DFT results

## TiNbSb (Pnma)
HSEsol+SOC results
volume: 18.5 Å³/atom

## C2H4FNS (P-1), at 1 GPa
HSE06+D3 results
volume: 10.6 Å³/atom

## Ba2Rh2Zn (R-3m), +0.8% biaxial strain in the (10-10) plane
PBEsol results
volume: 32.4 Å³/atom

## carbon disulfide (CS$_{2}$) (P4$_{2}$/mnm)
PET-MAD-S 1.6+D3(BJ) (machine-learned potential) results
remark: doubtful: it relaxed to a cell whose proportions differ from the given one's by over 8%
volume: 26.6 Å³/atom